Computed values

harmonic transition-state theory on r²SCAN+rVV10//rev-vdW-DF2 run on reaction Ru(acac)3* → Ru(CH3C(O)CHC(CH2)O)(acac)2* + H* on Ru(0001) precovered with 0.6 acac per nm², 1.59 nm² cell, acac: acetylacetonate (remark: the same calculation in rev-vdW-DF2 missed its lab check on clean surfaces' barriers; may be too fast, as any rise to the separated fragments isn't counted) finished: log10 of the forward rate constant in s⁻¹ at 200 °C = 13.0, log10 of the forward rate constant in s⁻¹ at 300 °C = 13.1, log10 of the forward rate constant in s⁻¹ at 400 °C = 13.1
harmonic transition-state theory on optB88-vdW//rev-vdW-DF2 run on surface reaction MoF6_ads → MoF5_ads + F_ads on Mo(110) with 5.3 × 10¹⁴ cm⁻² of preadsorbed H, A = 1.12 nm² (remark: the same calculation in rev-vdW-DF2 missed its lab check on clean surfaces' barriers; DFT didn't follow the whole path; the saddle is mainly another motion than the bond's breaking; may be too fast, as any rise to the separated fragments isn't counted; further bonds break past the saddle) finished: log10 of the forward rate constant in s⁻¹ at 200 °C = 7.9, log10 of the forward rate constant in s⁻¹ at 300 °C = 8.6, log10 of the forward rate constant in s⁻¹ at 400 °C = 9.1
harmonic transition-state theory on optB88-vdW//rev-vdW-DF2 run on H-transfer step from adsorbed CH3C(CH)OH to the Rh(111) surface, CH3C(CH)OH* → CH2C(CH)OH* + H* (remark: the same calculation in rev-vdW-DF2 missed its lab check on barriers) finished: log10 of the forward rate constant in s⁻¹ at 200 °C = 7.5, log10 of the forward rate constant in s⁻¹ at 300 °C = 8.4, log10 of the forward rate constant in s⁻¹ at 400 °C = 9.1, log₁₀(k_−1/s⁻¹), reverse step, per site with θ = 1 for each reacting adsorbate, T = 300 °C = 6.6